Computed values

Compound & Symmetry & Method & Volume per atom [Å^3/atom] \\
\hline
Ba4CrOsTc2O12 & P4/mmm & r2SCAN+U & 12.9 \\